First-principles data

[r2SCAN+rVV10] CO adsorbed on Ge(100)-(2×1), with one H on each dimer atom, coverage 0.78 per nm², intact: shortest non-bonded adsorbate C to surface Ge distance = 3.56 Å, largest change in C-O bond length on adsorption = 0.001 Å